- clean NiAl(110) surface, reaction aniline → C6H6N* + H* (by C-H scission), simulation cell cross-section 0.92 nm²: rev-vdW-DF2//r²SCAN+rVV10 (remark: not checked against measurements) reaction energy with the products still adsorbed, referenced to the separated reactants -0.46 eV